Computed values

[ωB97X-D3(BJ)] transition state for the gas-phase protolysis reaction WOCl4 + N2H4 → WO(NH2NH)Cl3 + HCl, on the singlet potential energy surface: r(W–Cl) for the bond being broken = 2.81 Å, Mayer bond order of the scissile tungsten–chlorine bond = 0.36, r(H–N) for the bond being broken = 1.42 Å, Mayer bond order of the scissile hydrogen–nitrogen bond = 0.26, length of the forming W–N bond = 2.09 Å, Mayer bond order (MBO) of the W–N bond being formed = 1.35
[ωB97M-V//ωB97X-D3(BJ)] gaseous BH(NMe3), name: hydrido(trimethylamine)boron (remark: not checked against measurements; a ground state's spin is unsure): vertical ionisation energy (VIE) = 6.17 eV, IE_ad = 5.71 eV
[r²SCAN + Boltzmann transport with a constant mean free path] MgCu4In in F-43m, r2SCAN structure (remark: not checked against measurements): three-axis-averaged transverse orbital Δρ/ρ(0) at Bℓ = 100 T nm (ℓ the mean free path) = 1.6 %, three-axis-averaged transverse orbital Δρ/ρ(0) at Bℓ = 1000 T nm (ℓ the mean free path) = 45 %, relative resistivity change from orbital motion in a longitudinal magnetic field, averaged over three axes at Bℓ = 100 T nm = 0.92 %, relative resistivity change from orbital motion in a longitudinal magnetic field, averaged over three axes at Bℓ = 1000 T nm = 23 %
[r²SCAN+rVV10] a-Si4O5N2, one triplet O2 molecule (remark: not checked against measurements; a learned potential made the glass; the search can miss sites where the gas takes an electron or reacts): activation energy for permeation, from the gas phase to the top of the easiest path through the glass (median of 5 cells) = 1.21 eV, permeation barrier height ΔE‡ + ΔZPE (highest point of the easiest path through the glass minus the free gas, median of 5 cells) = 1.27 eV, activation energy for diffusion, from the most stable site to the top of the easiest path through the glass (median of 5 cells) = 1.52 eV, diffusion barrier including zero-point energy, from the lowest-energy site to the top of the easiest path through the glass (median over 5 cells) = 1.56 eV
[r²SCAN+rVV10] a-Si3N4 surface bearing 4.3 NH2 groups and 4.3 NH groups per nm², reaction [C4H10O3Si]H* + Hf(NMe2)4 → [C4H10O3Si]Hf(NMe2)3* + HNMe2 (Hf(NMe2)4 = tetrakis(dimethylamido)hafnium) at a full inhibitor layer of butyltrihydroxysilane (bound by Si(nBu)(OH)3 + NH2* → SiC4H11O3* + NH3; 3.4 per nm²), less one molecule per cell,, A = 1.16 nm² per cell (remark: not checked against measurements; its edge-sharing tetrahedra may be unusually reactive; one patch of a glass that a learned potential made; the reference layer relaxed to a lower form; the slab has a lower form): adsorbed-product state energy with respect to the isolated reactants = -1.92 eV
[r2SCAN] amorphous In-Ga oxide (In:Ga = 1:2), Ga atom (bonded to 4 O; 3.28 Å from the defect) at interstitial H (charge -1; as a hydroxyl; nearest metals Ga at 2.3 Å, Ga at 2.6 Å, Ga at 2.7 Å, In at 2.8 Å and Ga at 3.1 Å) (remark: such values missed their lab check; a learned potential made the glass; metals trap two of the electrons, and in HSE06 such forms are almost never as stable as charge +1; includes a lasting rearrangement of the glass): ⁷¹Ga quadrupole coupling C_Q (eQV_zz/h) = 18.9 MHz, EFG tensor asymmetry = 0.28
[LDA] Er-substituted polar orthorhombic HfO2 with Er on 6.25% of cation sites and 1.56% of the O sites vacant to compensate it, fully relaxed, single Hf30Er2O63 SQS (remark: not checked against measurements): a = 5.193 Å, b lattice parameter = 4.991 Å, c-axis length = 5.024 Å
[detailed balance with unit sticking on optB88-vdW//rev-vdW-DF2] Al/Rh-terminated RhAl(110) with adsorbed Al(C2H5)2F (remark: the same calculation in rev-vdW-DF2 missed its lab check on binding energies): base-10 logarithm of the desorption rate constant in s⁻¹ at 200 °C = -0.4, base-10 logarithm of the desorption rate constant in s⁻¹ at 300 °C = 2.9, base-10 logarithm of the desorption rate constant in s⁻¹ at 400 °C = 5.3